| compound | case | functional | computed E_gap [eV] |
|---|---|---|---|
| Pt2SSe3 | sheet, -1% biaxial strain in its plane | DFT (PBE) | 1.4 |